compound & symmetry & system & method & remark & result \\
\hline
NbV$_{2}$Se$_{4}$Te$_{2}$ & P3m1 & - & HSE06+D3(BJ) & - & density of states N(E) averaged over approximately E$_{F}$ ± 0.2 eV 0.136 states/eV per atom; degree of spin polarisation around E$_{F}$ 11.50 %; max. atomic spin moment m$_{s}$ 1.367 Bohr magnetons \\
CaLa2Ag6 & P6/mmm & -2.4% uniaxial strain along [11-20] & r2SCAN & - & density of states N(E) averaged over approximately E$_{F}$ ± 0.2 eV 0.686 states/eV per atom; strain energy 1.301 meV/atom; uniaxial stress (tension positive) -0.891 GPa \\
Sc$_{2}$PdNi$_{3}$Al$_{2}$ & P3m1 & - & LDA & doubtful: the average over energy may be far from the value at the Fermi level itself, and can even change the other way & density of states N(E) averaged over approximately E$_{F}$ ± 0.2 eV 0.712 states/eV per atom \\
Ru$_{7}$Rh$_{2}$Ni & P3m1 & - & HSE06 & - & density of states N(E) averaged over approximately E$_{F}$ ± 0.2 eV 0.705 states/eV per atom \\
Mg$_{3}$LaY$_{2}$Ag$_{3}$ & Amm2 & - & vdW-DF2 & - & density of states N(E) averaged over approximately E$_{F}$ ± 0.2 eV 0.948 states/eV per atom \\
TaV2Si6 & C222 & at 2.5 GPa & SG4 & - & density of states N(E) averaged over approximately E$_{F}$ ± 0.2 eV 0.488 states/eV per atom \\
Sr$_{2}$Rh$_{2}$Ni & Immm & - & MVS & - & density of states N(E) averaged over approximately E$_{F}$ ± 0.2 eV 0.863 states/eV per atom \\
CsGa6 & Pm-3m & - & HSE06 & - & density of states N(E) averaged over approximately E$_{F}$ ± 0.2 eV 0.340 states/eV per atom \\
Rb$_{2}$TiH$_{5}$ & P4/mmm & - & r2SCAN & - & density of states N(E) averaged over approximately E$_{F}$ ± 0.2 eV 0.219 states/eV per atom; degree of spin polarisation around E$_{F}$ 100 %; max. atomic spin moment m$_{s}$ 0.776 Bohr magnetons \\
KCl$_{2}$ & Fm$\bar{3}$m & - & rev-vdW-DF2 & - & density of states N(E) averaged over approximately E$_{F}$ ± 0.2 eV 2.417 states/eV per atom; Fermi-surface average of v$_{F}$ 1.738 10⁵ m/s; energy per atom referenced to the C2/m structure 329.3 meV/atom \\
ScFe5 & P6/mmm & +4.5% shear strain between [1-100] and [11-20] & r2SCAN & - & density of states N(E) averaged over approximately E$_{F}$ ± 0.2 eV 0.760 states/eV per atom; degree of spin polarisation around E$_{F}$ -61.93 %; max. atomic spin moment m$_{s}$ 2.711 Bohr magnetons; strain energy 4.940 meV/atom; shear component of the stress tensor 2.622 GPa \\
Ti2MnPt2CuIn2 & P-4m2 & - & HSE06 & - & density of states N(E) averaged over approximately E$_{F}$ ± 0.2 eV 0.385 states/eV per atom; degree of spin polarisation around E$_{F}$ -10.52 %; max. atomic spin moment m$_{s}$ 4.255 Bohr magnetons \\